DFT results

With PBEsol + spin-orbit coupling + Landauer transport, we obtain for N at the Σ3 CSL twist boundary on the (110) plane of bcc W (interstitial solute, areal density 2.35 nm⁻²) (remark: the same calculation in r2SCAN missed its lab check on pure metals' clean boundaries; the functionals differ widely on the added resistance; may not be converged) an increase in resistance-area product over the clean boundary of -0.080 fΩ m², an area-specific resistance of 1.57 fΩ m², a 1 − T̄ (T̄ = mean electron transmission probability) of 54.0 % and a Landauer conductance per unit area of 0.3449 ×10¹⁵ S/m².

Calculations on W substituting for Si at the (011) twin boundary in MnP-type NiSi (1.51 solute atoms per nm²) with r2SCAN + Landauer transport (remark: this method missed its lab check on pure metals' clean boundaries; the solute changed the boundary's structure; may not be converged) yield an increase in resistance-area product over the clean boundary of 0.18 fΩ m², an area-specific resistance of 2.01 fΩ m², a 1 − T̄ (T̄ = mean electron transmission probability) of 53.2 % and a Landauer conductance per unit area of 0.2638 ×10¹⁵ S/m².

Calculations on W substituting for Al at the Σ5 (210)[001] symmetric tilt grain boundary in CsCl-type RuAl (0.84 solute atoms per nm²) with LAK + Landauer transport (remark: the same calculation in r2SCAN missed its lab check on pure metals' clean boundaries; the solute hardly binds there; the solute's site lies off the boundary plane; may not be converged) yield an increase in resistance-area product over the clean boundary of 0.18 fΩ m², an area-specific resistance of 2.13 fΩ m², a 1 − T̄ (T̄ = mean electron transmission probability) of 73.9 % and a Landauer conductance per unit area of 0.3467 ×10¹⁵ S/m².

Calculations on fcc Ir asymmetric Σ75 grain boundary (3 4̄ 0)/(2 1̄1 10) (52.2°) with interstitial C (MLFF-screened site, rank 51 out of 160 counting from the most stable, areal solute concentration 0.9 atoms/nm²) with PBEsol + spin-orbit coupling + Landauer transport (remark: the same calculation in r2SCAN missed its lab check on pure metals' clean boundaries) yield an increase in resistance-area product over the clean boundary of 0.008 fΩ m², an area-specific resistance of 0.620 fΩ m², a mean reflection coefficient for electrons arriving from the (3 4̄ 0) grain of 54.8 %, a mean reflection coefficient for electrons arriving from the (2 1̄1 10) grain of 54.2 % and a Landauer conductance per unit area of 0.8798 ×10¹⁵ S/m².

Calculations on Mn impurity at the hcp Ru (202̄1)[12̄10] symmetric tilt GB (substitutional solute on the Ru site, 4.18 atoms nm⁻²) with r2SCAN + Landauer transport (remark: this method missed its lab check on pure metals' clean boundaries; what a magnetic solute adds depends strongly on the functional; may not be converged) yield an increase in resistance-area product over the clean boundary of 0.202 fΩ m², an area-specific resistance of 0.669 fΩ m², a 1 − T̄ (T̄ = mean electron transmission probability) of 50.1 % and a Landauer conductance per unit area of 0.7491 ×10¹⁵ S/m².

Calculations on Ru at the Σ11 (332)[1-10] symmetric tilt grain boundary in fcc Cu (substituting for Cu, 0.83 solute atoms per nm²) with PBEsol + Landauer transport (remark: the same calculation in r2SCAN missed its lab check on pure metals' clean boundaries; may not be converged) yield an increase in resistance-area product over the clean boundary of 0.106 fΩ m², an area-specific resistance of 0.288 fΩ m², a 1 − T̄ (T̄ = mean electron transmission probability) of 24.4 % and a Landauer conductance per unit area of 0.8480 ×10¹⁵ S/m².

With r2SCAN + Landauer transport, we obtain for Ti on the Ni site at the Σ3 (111)[11̄0] symmetric tilt grain boundary of CsCl-type NiAl (with 7.04 solute atoms per square nanometre) (remark: this method missed its lab check on pure metals' clean boundaries; the solute changed the boundary's structure; may not be converged) an increase in resistance-area product over the clean boundary of 2.91 fΩ m², an area-specific resistance of 3.61 fΩ m², a 1 − T̄ (T̄ = mean electron transmission probability) of 79.6 % and a Landauer conductance per unit area of 0.2204 ×10¹⁵ S/m².

With PBEsol + Landauer transport, we obtain for the symmetric Σ17 (530)[001] tilt boundary in bcc Mo with F atoms at the interface (interstitial solute, areal density 3.46 nm⁻²) (remark: the same calculation in r2SCAN missed its lab check on pure metals' clean boundaries; the solute changed the boundary's structure; may not be converged) an increase in resistance-area product over the clean boundary of 0.106 fΩ m², an area-specific resistance of 0.917 fΩ m², a 1 − T̄ (T̄ = mean electron transmission probability) of 53.2 % and a Landauer conductance per unit area of 0.5794 ×10¹⁵ S/m².